Computed values

Ca2Rh3AlSi4 [P-4m2], neutral V(Si) (site 1 of 3), supercell size: 30 atoms, reference: pure elements by WC (remark: doubtful: it includes the strain energy of another functional's geometry) -> ΔE_f 1.8 eV
V2Pt2S3Se5 [Cm], P substituting for S (site 2 of 3), 1 in 6 by HSE06+D3(BJ) -> theoretical largest energy gap near the Fermi level 0.304 eV, theoretical HOMO-LUMO gap 0.304 eV, cell spin magnetic moment 3 μB, largest single-site spin moment (m_max) 1.203 μB
Au5Al, (10-10)-oriented film, thickness ≈ 13 Å, indexed as {11-20} in the underlying hexagonal cell, Cu substituted for the outermost Au by HISS -> WF 4.6 eV
Pt4Se3S [P-1] by hybrid DFT (HSE06) -> ΔH_f -0.5 eV atom⁻¹